Calculations on Ti5C3O2 [C2/m] with r²SCAN yield a G of 165 GPa and an elastic modulus of 403 GPa.